DFT results

Formula & Space group & System & Theory & Remark & RPBE energy of H$_2$ fragments coadsorbed on neighboring sites [eV] \\
\hline
monoclinic AlAu$_2$Pd$_8$ & C2/m & (51-1) facet & RPBE & on (51−1), next to Au and Pd & -0.69 \\
tetragonal CuNi$_4$Zn$_3$ & I4/mmm & (101) facet & RPBE & on the Ni2CuZn side of (101), next to Cu and Ni & -1.07 \\
B2 NiAl & Pm-3m & (110) surface & RPBE & on (110), next to Al and Ni & -0.18 \\
CaBe2Ge2-type As$_2$LaNi$_2$ & - & (112) facet & RPBE & on (112), next to La and Ni & 0.01 \\